Computed values

Ge(110) covered with hydrogen except at the reacting site, band of the bend of GeH bonded to two Ge (the higher in wavenumber of 2 such; one mode per cell) at the reacting site after the step GeH3* → GeH* + H2(g) (at two bonded surface atoms (Ge-GeH3 and Ge-H)), cell area 1.4 nm²
functional: rev-vdW-DF2
remark: the product may have lower forms
ν̃_harm: 512 cm^-1

single Mo atom on free-standing monolayer 1H-WSe2 with a single W vacancy, adsorbed state reached from the upper face, periodic substrate layer of 80 atoms
functional: r2SCAN+rVV10
HOMO level, with the atom-side vacuum level as zero: -4.77 eV
LUMO level, with the atom-side vacuum level as zero: -4.21 eV

gas-phase dissociation ZnMe(OSiH3)⁻ → Zn(OSiH3)⁻ + CH3
functional: ωB97M-V//ωB97X-D3(BJ)
remark: not checked against measurements
E_diss at 0 K: 1.27 eV

3R-MoS2 (R3m), Fe on Mo's site
functional: r2SCAN+rVV10 with HSE06 band edges
remark: a further charge may be stable; this method missed its lab check
maximum stable charge state: 1 e

c-Si, Pd_{Si}, charge -1, spin 1/2, about C1 symmetry, nucleus: Si with 4 Si at 2.35 to 2.36 Å, 6.0 Å from the atom with the most spin
functional: HSE06
remark: not the lowest state that a search found; the ground state is unsure; the isotropic part lacks core polarization
weakest principal silicon-29 hyperfine coupling: -25.4 MHz
middle principal silicon-29 HFC value by magnitude: -26.1 MHz
²⁹Si HF tensor principal value Aii (largest in magnitude): -37.5 MHz

aluminum (110) surface, bare before adsorption, with 1.1 × 10¹⁴ Br atoms/cm² adsorbed, 0.90 nm² surface cell
functional: r2SCAN+rVV10
remark: from a provisional projection
average Br–Al ICOHP of added Br bonded to 1 Al: -6.02 eV
mean bromine–aluminum bond order (ICOBI) for added bromine bound to 1 Al: 0.83

AuAl2 (Fm-3m), C_{Au}
functional: RPBE + defect scattering theory
remark: not checked against measurements; spin-orbit coupling would change it; another form has nearly the same energy
specific residual resistivity (dilute limit): 12.4 μΩ cm per at.%

cubic Y2O3 (Ia-3), Se_{O}
functional: r2SCAN with HSE06 band edges + a polaron self-interaction correction
remark: a charge may not be stable; such peaks were too low in GaN
emission peak energy for radiative electron capture in charge state +1: 2.51 eV

gaseous InOCl, name: chlorooxoindium
functional: binary-encounter-Bethe (BEB) theory on Hartree-Fock orbitals with an ωB97M-V threshold
remark: not checked against measurements
total electron ionization cross section at 10 eV: 0.0904 Å²
total electron ionization cross section at 12 eV: 0.529 Å²
total electron ionization cross section at 15 eV: 1.52 Å²
total electron ionization cross section at 20 eV: 3.49 Å²
total electron ionization cross section at 30 eV: 5.91 Å²
total electron ionization cross section at 50 eV: 8.21 Å²

gas-phase formation of IrCl(CO)3 and CH3CHCH2 from Ir(CH2CHCH2)(CO)3 and HCl by protonolysis
functional: transition-state theory with Eckart tunneling on PBE0-D3(BJ)//ωB97X-D3(BJ)
remark: the same calculation in ωB97M-V missed its lab check on rates; part of the path wasn't followed, so the barrier may be higher
log10 k at 100 °C (high-pressure limit, k in cm³ molecule⁻¹ s⁻¹): -17.4
log10 k at 200 °C (high-pressure limit, k in cm³ molecule⁻¹ s⁻¹): -16.5
log10 k at 300 °C (high-pressure limit, k in cm³ molecule⁻¹ s⁻¹): -15.9
log10 k at 400 °C (high-pressure limit, k in cm³ molecule⁻¹ s⁻¹): -15.5

hydroxylated α-Al2O3(0001), with 15.3 bridging OH per nm², band of the O-H stretch of hydrogen-bonded OH bonded to two Al and Mo (the lower in wavenumber of 2 such; one mode per cell) at the reacting site after the step O-H* + MoOCl4 → O-MoOCl3* + HCl, 1.4 nm² cell
functional: r2SCAN+rVV10
remark: such values missed their lab check in r2SCAN+rVV10; the product may have lower forms; rough for a hydrogen-bonded group
0→1 transition wavenumber (Morse oscillator estimate): 3218 cm^-1

clean TiN (100) facet, inhibitor layer of butylsilane (bound by SiH3(nBu) → SiC4H11* + ½ H2), 1.78 nm² supercell
functional: rev-vdW-DF2//r2SCAN+rVV10
remark: r2SCAN+rVV10 missed its lab check on layers' densities and losses; its electronic state is in doubt; the full layer is unfavourable at 200 °C and 100 Pa
θ_sat, until sites run out or further molecules gain over 0.5 eV less than the first: 5.6 molecules per nm²